Computed values

pyrite-type MnS2 / r2SCAN+rVV10 / density ρ: 3.62 g/cm3 / E_hull (compound itself excluded from the hull): 59 meV/atom / atomization energy per atom: 3.94 eV/atom [observed: density = 3.463 g/cm³ (hauerite (pyrite type), natural mineral, specific gravity)]
LiMgPdSb (space group F-43m) / DFT-r2SCAN / volume: 17.2 A^3/atom
NiPdAl3 (space group P3m1) / DFT-r2SCAN / ΔEf: -0.70 eV/atom
NaFeBr4 (space group P212121), temperature: 800 / PET-OMat, by heating in classical dynamics / first structural phase transition temperature (change in average-structure symmetry, MD with a universal MLIP): 125 K
BaCuScS3 (space group Cmcm) / r2SCAN+rVV10 / density ρ: 4.50 g/cm3 / E_hull (compound itself excluded from the hull): -76 meV/atom / atomization energy per atom: 5.22 eV/atom
NaBaBi (space group F-43m) / DFT-PBE / density ρ: 4.67 g/cm3 / E_hull (compound itself excluded from the hull): 73 meV/atom / atomization energy per atom: 2.55 eV/atom
ScNbTc4 (space group F-43m) / DFT-r2SCAN / magnetic moment per atom: 0.00 Bohr magnetons per atom
Ruddlesden–Popper Sr3Ti2O7 / DFT-HSE06 / calculated smallest direct gap: 3.73 eV
MnFeNiPt2 (space group Cm) / DFT-r2SCAN / ΔEf: -0.32 eV/atom
FeF4 (space group P21/c) / r2SCAN+U / calculated E_gap: 1.78 eV
SiNF (space group Pca21) / PBE0 / DFT-PBE0 energy gap Eg: 7.84 eV
LiFeSiO4 (space group Pc) / r2SCAN+U / magnetic moment per atom: 0.00 Bohr magnetons per atom